DFT results

DFT-r2SCAN run on amorphous In-Ga-Zn oxide (In:Ga:Zn = 1:3:6), Ga atom (with a share of the trapped electrons; neighbours O at 1.89, 1.92 and 1.97 Å; nearest metal Ga at 2.41 Å; 1.69 Å from the defect) at an O vacancy holding one H (charge -1; as H on metal; the missing O was bonded to 1 In, 2 Ga and 1 Zn; nearest metals Ga at 1.7 Å, Ga at 1.7 Å, Zn at 1.9 Å, In at 2.6 Å and Ga at 3.2 Å) (remark: not checked against measurements; a learned potential made the glass; metals trap two of the electrons, and in HSE06 such forms are almost never as stable as charge +1; without the cell's charged background, about 0.2 eV higher per unit of positive charge; with the core hole its sign may differ) finished: initial-state Ga 1s binding-energy shift (relative to its element's mean in the defect-free film) = 0.25 eV, initial-state Ga 1s binding-energy shift (relative to the same atom without the defect) = -0.18 eV
TASK on r²SCAN geometries run on Si-substituted R3m InGaZnO4 (Ga-site fraction 6.25%, dopant density 7.7×10²⁰ cm⁻³), crystal with Ga and Zn in separate layers, periodic array of neutral dopants, at the undoped r2SCAN lattice, no spin-orbit coupling (remark: not checked against measurements) finished: band velocity relative to the undoped band's (corrected for the array's band folding, at the Fermi surface) = 1, spectral weight kept by the unfolded band (at the Fermi surface) = 99 %, share of the band on Si (at the Fermi surface) = 0.5 %, share of the band on the replaced atom before doping (at the Fermi surface) = 1.1 %